{"compound": "BaCaCr2O6", "space_group": "P4/mmm", "system": "-2% biaxial strain in the (001) plane", "method": "GGA-PBE", "remark": "not the ground state", "density of states within about 0.2 eV of the Fermi energy [states/eV per atom]": 0.648, "spin polarisation of the electronic states near the Fermi level [%]": 93.83}
{"compound": "Pt2GeSi", "space_group": "Pmc21", "system": "on the lattice of Ni2GeSi", "method": "MS2", "density of states within about 0.2 eV of the Fermi energy [states/eV per atom]": 0.207}
{"compound": "h-TiAl₂", "method": "r²SCAN", "density of states within about 0.2 eV of the Fermi energy [states/eV per atom]": 0.392}
{"compound": "orthorhombic PtNiGeSi", "space_group": "Pmn2₁, No. 31", "system": "uniaxial [010] strain of -1.5%", "method": "DFT-LDA", "density of states within about 0.2 eV of the Fermi energy [states/eV per atom]": 0.264, "strain energy [meV atom⁻¹]": 1.429, "axial stress under uniaxial loading (tensile positive) [GPa]": -1.776}
{"compound": "CuGaS2", "space_group": "P3m1", "system": "-1% biaxial strain in the (0001) plane", "method": "GGA-PBEsol", "remark": "doubtful", "density of states within about 0.2 eV of the Fermi energy [states/eV per atom]": 0.095, "mean in-plane stress (negative in compression) [GPa]": -1.586}
{"compound": "tetragonal RuNiAl₂", "space_group": "P4/mmm, No. 123", "method": "vdW-DF-cx", "density of states within about 0.2 eV of the Fermi energy [states/eV per atom]": 0.249, "Fermi-surface average of vF [10⁵ m/s]": 5.929}
{"compound": "tetragonal ZrV₂N₃", "space_group": "I4/mmm, No. 139", "method": "r2SCAN+D3(BJ)+SOC", "density of states within about 0.2 eV of the Fermi energy [states/eV per atom]": 0.617}
{"compound": "rhombohedral Pd₃Cu₃Sb₂", "space_group": "R3̄m, No. 166", "system": "P = 4 GPa", "method": "r²SCAN", "density of states within about 0.2 eV of the Fermi energy [states/eV per atom]": 0.375}
{"compound": "orthorhombic CoPt₂Ni", "space_group": "Pmmm, No. 47", "method": "revPBE", "density of states within about 0.2 eV of the Fermi energy [states/eV per atom]": 1.113, "Fermi-surface average of vF [10⁵ m/s]": 3.256, "spin polarisation of the electronic states near the Fermi level [%]": -56.21, "maximum local spin moment [μ_B]": 1.931}
{"compound": "trigonal TaZrP₂", "space_group": "P3m1, No. 156", "system": "P = 6 GPa", "method": "LAK", "density of states within about 0.2 eV of the Fermi energy [states/eV per atom]": 0.818, "Fermi-surface average of vF [10⁵ m/s]": 2.463}
{"compound": "WMo7", "space_group": "P2/m", "system": "+2.4% shear strain between [001] and [010]", "method": "GGA-PBEsol", "density of states within about 0.2 eV of the Fermi energy [states/eV per atom]": 0.631, "strain energy [meV atom⁻¹]": 3.142, "τ_shear [GPa]": 2.838}
{"compound": "TaWTe8", "space_group": "P422", "method": "PBE+D3(BJ)", "density of states within about 0.2 eV of the Fermi energy [states/eV per atom]": 0.386}
{"compound": "MoN", "space_group": "P63/mmc", "method": "DFT-LDA", "density of states within about 0.2 eV of the Fermi energy [states/eV per atom]": 0.380}
{"compound": "tetragonal Ca₂CdH₆", "space_group": "I4/mmm, No. 139", "system": "keeping the Ca₂HgH₆ lattice", "method": "GGA-PBEsol", "density of states within about 0.2 eV of the Fermi energy [states/eV per atom]": 0.022}
{"compound": "WN", "space_group": "P63/mmc", "method": "GGA-PBEsol", "density of states within about 0.2 eV of the Fermi energy [states/eV per atom]": 0.385, "Fermi-surface average of vF [10⁵ m/s]": 8.318, "shear modulus (VRH average) [GPa]": 251.2, "polycrystalline Young's modulus (Hill) [GPa]": 625.7, "total energy per atom referenced to the wurtzite (B4) structure [meV atom⁻¹]": -180.7, "measured": "WN (phase not stated): Young's modulus 390 GPa (single crystal)"}
{"compound": "CrNb3N4", "space_group": "R-3m", "method": "PW91", "density of states within about 0.2 eV of the Fermi energy [states/eV per atom]": 0.492, "spin polarisation of the electronic states near the Fermi level [%]": 1.12, "maximum local spin moment [μ_B]": 2.210}